DFT results

Formula, Symmetry, Case, Method, Density of states within about 0.4 eV of the Fermi level [states/eV per atom]
Ga8N3P3Sb2, No. 6, "Li_i[0], 32 atoms/cell", DFT (PBEsol), 0.144